Computed values

one Sn atom on free-standing graphene with a single C vacancy whose 3 rim atoms are replaced by N, where it lands, in a periodic sheet of 71 atoms by r2SCAN+rVV10 -> work function of the atom-bearing side 3.45 eV
cobalt monosilicide (space group #198), freestanding 0.66-nm-thick (100)-oriented thin film, 12 atomic planes, top and bottom both Co/Si-terminated, each 0.87 Å from the next Co/Si layer inward as cut, ordered overlayer of 5.2 F adatoms per nm² on the upper surface by r²SCAN (remark: this method missed its lab check on elements' work functions; magnetic here, unlike the bulk, perhaps spuriously) -> WF (avg. of top and bottom faces) 5.33 eV
bare W(110), full inhibitor layer of 1-octanethiol (bound by OctSH → C8H17S* + ½ H2), 1.48 nm² cell, 6.1 molecules per nm² by r2SCAN+rVV10 -> electron work function 2.93 eV
an adlayer of CO on N/Ti-terminated TiN(100), 1.07 nm² cell by rev-vdW-DF2 (remark: a forced packing, past saturation) -> work function at an adsorbate density of 12.1 nm⁻² 5.07 eV, Bader net charge per adsorbed species (mean) at 12.1/nm² -0.22 e, work function at an adsorbate density of 13.0 nm⁻² 5.29 eV, Bader net charge per adsorbed species (mean) at 13.0/nm² -0.16 e